Computed values

- tetragonal TiCuInAl [P4mm, tetragonal]: PET-OMat-S (machine-learned potential) (remark: without LO-TO splitting) ω_max(Γ) 303 cm^-1
- α-Ta2C [P-3m1], +1% biaxial strain in the (0001) plane: GGA-PBEsol (remark: without LO-TO splitting) ω_max(Γ) 654 cm^-1
- NiCuZn2 [Pmmm], +2.4% biaxial strain in the (010) plane: GGA-PBE (remark: without LO-TO splitting) ω_max(Γ) 227 cm^-1
- trigonal InAl2Sb3 [P3m1, trigonal]: GGA-PBE (remark: without LO-TO splitting) ω_max(Γ) 308 cm^-1